First-principles data

1. Ta7Pt6 [R-3m]: GGA-PBEsol ΔH$_f$ -0.51 eV/atom
2. MgGa$_2$Te$_4$ [Ama2]: r²SCAN length of lattice vector a 8.700 Å, unit-cell edge length b 8.727 Å, c-axis length 12.06 Å, ρ 4.890 g/cm3, average nearest-neighbor distance 2.640 Å
3. SmOF [P4/nmm]: r²SCAN magnetization M 1.67 μ_B/atom
4. NiRu$_6$Al [P4/mmm]: MACE-MPA-0 (machine-learned potential) (remark: without LO-TO splitting) ω$_{max}$(Γ) 259 cm-1
5. Al$_3$PAsSb [P3m1]: GGA-PBEsol speed of sound (shear waves, polycrystal) 3.201 km s⁻¹, θ$_D$^el 367.5 K
6. Na$_2$BeGeP$_2$ [P3m1]: SevenNet-l3i5 (machine-learned potential) ΔH$_f$ -0.38 eV/atom
7. BaLaFeSbO$_6$ [Cm]: r²SCAN ρ 6.818 g/cm3, average nearest-neighbor distance 2.107 Å, length of lattice vector a 9.935 Å, unit-cell edge length b 5.757 Å, c-axis length 5.701 Å, ∠(a, c) of the conventional cell 124.8 deg
8. RbCu$_4$Bi$_3$ [P4/mmm]: WC (remark: doubtful) density of states N(E) averaged over approximately E$_F$ ± 0.2 eV 0.292 states/eV per atom